First-principles data

Compound; Symmetry; Theory; Result
Ba2GaTiSe5; Cmc2_1, #36; r2SCAN+rVV10; mean atomic volume 27.3 A^3/atom
HfTi2NiPd3As4; Pm, #6; r2SCAN; "shortest Ni–As bond length 2.35 Å; shortest Pd–As bond length 2.45 Å; shortest Ti–As bond length 2.53 Å; shortest Hf–As bond length 2.70 Å"